Simulation summary

* monoclinic ZrAgCsSe2S (P2_1/m): r2SCAN + spin-orbit coupling valence-band spin splitting Δv 0.00 meV, valence-band spin-splitting constant 0.00 eV Å, conduction-band spin splitting 0.00 meV, k-linear conduction-band spin-splitting coefficient 0.00 eV Å
* rhombohedral Pa3LiNa4Se8 (R-3m): r2SCAN+rVV10 magnetization 0.11 T, spin polarisation P(EF) 100 %
* hexagonal Hf4C2BiTe (P-6m2): DFT-r2SCAN Hf 5d electron count per atom (filled states) 3.0, C 2p electron count per atom (filled states) 3.4, C 2p-band center vs. EF (occupied states) -3.90 eV, Bi 6s electron count per atom (filled states) 1.7, Bi 6s-band center vs. EF (occupied states) -11.76 eV, Bi 6p electron count per atom (filled states) 3.5
* orthorhombic InNbTi2 (Cmcm): DFT-r2SCAN principal component of the electric field gradient at the titanium site 2.30 ×10²¹ V/m², electric field gradient asymmetry η at the titanium nucleus 0.30, magnitude of CQ(Ti) 13.7 MHz, highest nuclear quadrupole resonance frequency of titanium 2.92 MHz, principal component of the electric field gradient at the niobium site 2.42 ×10²¹ V/m², electric field gradient asymmetry η at the niobium nucleus 0.44
* rhombohedral EuSiF6 (R-3m): DFT-r2SCAN ΔHf -3.75 eV/atom
* TiNi3 (P63/mmc): DFT-r2SCAN Ti 3d projected DOS at the Fermi level (states/eV per Ti atom) 0.16, Ni 3d projected DOS at the Fermi level (states/eV per Ni atom) 0.23
* cubic NiNa6Cl8 (Fm-3m): r2SCAN+U calculated minimum direct band gap 3.65 eV
* RbNa2Sn2Br7 (Imm2): r2SCAN+rVV10 energy separation ΔE to the next valence band 0.39 eV
* monoclinic BiAg2YS4 (P2/m): DFT-r2SCAN K/μ 3.91, longitudinal wave velocity 3.87 km s⁻¹, shear sound velocity 1.69 km s⁻¹, average sound speed v_avg 1.91 km s⁻¹, characteristic Debye temperature Θ 203 K, minimum lattice contribution to the thermal conductivity 0.52 W m⁻¹ K⁻¹
* Cs2TiO(P2O7) (Pnma): DFT-r2SCAN ΔHf -2.67 eV/atom
* hexagonal Cr2K3Cl9 (P6_3/m): r2SCAN+U+rVV10 net magnetic moment μ 0.00 μ_B/atom
* monoclinic RuCrCuO6 (Cc): r2SCAN+U net magnetic moment μ 0.00 μ_B/atom
* tetragonal Au6CuSb (P4/mmm): DFT-r2SCAN mean Cu Bader volume 11.5 Å³, mean Au Bader volume 18.7 Å³, mean Sb Bader volume 19.5 Å³
* tetragonal Al2Zn2Sr (I4/mmm): DFT-r2SCAN (remark: metallic, and in good metals electrons carry most of the heat) electronic thermal conductivity κe at 300 K estimated using the Wiedemann-Franz law 69 W m⁻¹ K⁻¹, K/μ 1.88, longitudinal wave velocity 4.77 km s⁻¹, shear sound velocity 2.66 km s⁻¹, average sound speed v_avg 2.96 km s⁻¹, characteristic Debye temperature Θ 320 K, minimum lattice contribution to the thermal conductivity 0.74 W m⁻¹ K⁻¹
* triclinic C16H10Cu3N7S3 (P1): r2SCAN+rVV10 me* (DOS) 11 m0, effective density of states at the conduction band edge at 300 K 9.8e+20 per cm³, spacing of the two lowest CBs 0.15 eV, hole effective mass mp* 1.8 m0, hole density-of-states effective mass 3.1 m0, effective density of states in the valence band at 300 K 1.3e+20 per cm³
* NaPuSn2Br8 (P-1): r2SCAN+rVV10 electron effective mass m* 11.00 m0
* tetragonal PtLaCa2Ba (P4/mmm): DFT-r2SCAN ΔHf -0.51 eV/atom
* monoclinic Ag2CaSiF8 (P2/m): DFT-r2SCAN me* (DOS) 0.64 m0, effective density of states at the conduction band edge at 300 K 1.3e+19 per cm³, spacing of the two lowest CBs 2.89 eV, hole effective mass mp* 8.8 m0, hole density-of-states effective mass 15 m0, effective density of states in the valence band at 300 K 1.4e+21 per cm³
* monoclinic RhY3Si3 (C2/m): DFT-r2SCAN ΔHf -1.00 eV/atom
* orthorhombic Rh2RuY5 (Pbam): DFT-r2SCAN Y 4d electron count per atom (filled states) 1.9, Y 4d-band center vs. EF (occupied states) -2.04 eV, Ru 4d electron count per atom (filled states) 7.6, Ru 4d-band center vs. EF (occupied states) -2.02 eV, Rh 4d electron count per atom (filled states) 8.5, Rh 4d-band center vs. EF (occupied states) -2.26 eV
* orthorhombic NiRaH4 (Cmcm): DFT-r2SCAN volume-normalized absorption cross section of a small nanosphere in water (400–700 nm) 11 μm²/μm³, volume-normalized absorption cross section of a small nanosphere in water (700–1350 nm) 2.5 μm²/μm³
* hexagonal ScLaGe3 (P6_3/mmc): DFT-r2SCAN elastic stiffness constant C11 166 GPa, elastic stiffness constant C12 56.9 GPa, elastic stiffness constant C13 43.0 GPa, elastic stiffness constant C33 118 GPa, elastic stiffness constant C44 43.8 GPa
* MgPd6Au8 (R-3): DFT-r2SCAN volume-normalized absorption cross section of a small nanosphere in water (400–700 nm) 17 μm²/μm³, volume-normalized absorption cross section of a small nanosphere in water (700–1350 nm) 5.7 μm²/μm³
* trigonal OsCoSrO6 (P312): r2SCAN+U net magnetic moment μ 0.00 μ_B/atom
* orthorhombic CrCo2NaF8 (Cmmm): r2SCAN+U mean atomic volume 11.9 Å^3/atom
* Tl6PoO6 (R-3): r2SCAN shifted to the HSE06 gap long-wavelength refractive index 2.59, clamped-ion dielectric permittivity ε(∞) 6.70, n(589 nm) 2.95, Δn (long-wavelength limit) 0.033, Δn at 589 nm 0.102, optical absorption edge at 1 μm⁻¹ (direct transitions only) 2.18 eV
* orthorhombic CuCaCs2Br5 (Cmc2_1): DFT-HSE06 calculated band gap Eg 3.82 eV
* monoclinic Sn6Au5 (C2/m): DFT-r2SCAN total DOS at the Fermi energy calculated with SOC 0.40 per eV per atom
* monoclinic C13H8ClNO4 (Cc): r2SCAN+rVV10 effective hole mass parallel to b 4.0 m0, mh at 3° to [100] 8.8 m0
* HfZr3 (Imm2): DFT-r2SCAN nearest-neighbour bond length d(Hf–Zr) 3.16 Å, nearest-neighbour Zr–Zr distance 3.16 Å
* tetragonal SnYOSe2 (P4/nmm): r2SCAN+rVV10 lightness in the CIE L*a*b* color space 50, colour parameter a* 0.00, yellowness (b*) -17, CIE 1976 a,b chroma 17
* RbPd2S3 (R-3m): DFT-r2SCAN principal component of the electric field gradient at the rubidium site -3.90 ×10²¹ V/m², electric field gradient asymmetry η at the rubidium nucleus 0.00, magnitude of CQ(Rb) 12.6 MHz, highest nuclear quadrupole resonance frequency of rubidium 6.29 MHz, principal component of the electric field gradient at the sulfur site -4.18 ×10²¹ V/m², electric field gradient asymmetry η at the sulfur nucleus 0.62